Computed values

In4Al2AsP5 (P3m1, no. 156) / r2SCAN meta-GGA / calculated E_g (direct): 1.175 eV
Zr2N2Se (P63/mmc, no. 194), +1% (0001) biaxial strain, out-of-plane dimension fixed / AM05 / calculated E_g (direct): 1.436 eV
Ge2SiN4 (Imma), -0.75% biaxial strain in the (001) plane / DFT (PBEsol) / calculated E_g (direct): 2.342 eV
chalcopyrite ZnSiAs2, external pressure of 2 GPa / PBEsol+D3 / calculated E_g (direct): 0.933 eV; vs measured: ZnSiAs2 (chalcopyrite, I-42d) at ambient pressure: smallest direct gap 2.12 eV (300 K, A transition, pseudodirect material)
sodium thallium iron selenide NaTlFe2Se4 (C2, no. 5) / HSE06 hybrid DFT / calculated E_g (direct): 1.703 eV / largest atomic spin magnetic moment: 3.454 Bohr magnetons
ilmenite-type MgSiO3, under uniaxial strain of +0.75% in the [1-100] direction / r2SCAN meta-GGA / calculated E_g (direct): 7.127 eV; vs measured: unstrained MgSiO3 (enstatite, Pbca): band gap 8.8 eV (300 K, normal-incidence specular reflectance)
CsK2ScP2O8 (P-3m1), +2.4% uniaxial strain along [11-20], other dimensions held / HSE06 hybrid DFT / calculated E_g (direct): 6.092 eV / strain energy per atom: 4.116 meV/atom / tension-positive uniaxial stress: 3.587 GPa
Rb2KTlCl4 (P2/m), on the lattice of Rb2KTlBr4 / r2SCAN meta-GGA / calculated E_g (direct): 4.572 eV
InAl2NP2 (I-4m2, no. 119), +2.25% shear deformation between [100] and [001] / mTASK / calculated E_g (direct): 1.198 eV
strontium silver sulfide SrAg2S2 (I41/amd, no. 141) / MS-PBEl / calculated E_g (direct): 2.347 eV
NbOClBr2 (C2, no. 5), under uniaxial strain of -0.8% in the [100] direction / r2SCAN+D3(BJ) / calculated E_g (direct): 2.357 eV
Rb2TeBr4I2 (C2/m, no. 12) / GW (G₀W₀@HSE06) / calculated E_g (direct): 3.516 eV
SnPbSeTe (P63mc, no. 186) / GW (G₀W₀@r2SCAN) / calculated E_g (direct): 1.268 eV
tungsten tin oxide WSnO4 (Pnna, no. 52), +2.25% (100) biaxial strain, out-of-plane dimension fixed / DD-RSH-CAM (remark: doubtful: the cell may not be fully relaxed) / calculated E_g (direct): 3.063 eV; vs measured: unstrained WSnO4 (β, cubic, P213): band gap 2.6 eV
magnesium mercury sulfide MgHgS2 (R-3m, no. 166) / DD-PBE0 / calculated E_g (direct): 3.062 eV
magnesium zinc oxide Mg5ZnO6 (P4/mmm, no. 123), (001) plane strained biaxially by +1% / RS-DDH / calculated E_g (direct): 6.486 eV